r2SCAN+rVV10 gives the etch step (*NH)2(*O)SiF + HF(g) + NH3(g) → (*NH)2SiF2 + *OH + NH3(g) (HF breaking the Si-O back bond, with NH3 as the proton's relay; NH in place of two of the site's O neighbours) on α-cristobalite SiO2(101) surface with 4.9 single silanols/nm² (1.63 nm² supercell) (remark: not checked against measurements; a proton is already shared or passed in the adsorbed state) an energy of co-adsorption of both molecules prior to reaction (exothermic negative) of -1.81 eV.
RPBE//r2SCAN+rVV10 gives the etch step (*N)2(*NH)Ge(NH2) + HF(g) + H2O(g) → (*N)2(*NH)GeF + H2O(g) + NH3(g) (HF replacing NH2, with H2O as the proton's relay; Ge in place of the reacting Si atom) on (0001) surface of β-Si3N4 terminated by NH2 (6.0 nm⁻²) and NH (6.0 nm⁻²) (1.50 nm² supercell) (remark: not checked against measurements) an energy of co-adsorption of both molecules prior to reaction (exothermic negative) of -0.72 eV.